## 8-layer stack of H-MoTe2 in AbA BcB CaC AbA BcB CaC AbA BcB stacking, sites labeled bottom to top, uppercase for anions and lowercase for cations
LDA results
remark: not checked against measurements
V_8 − V_7 (mean electrostatic potential at each layer's atoms, layers numbered from the bottom): -79.8 mV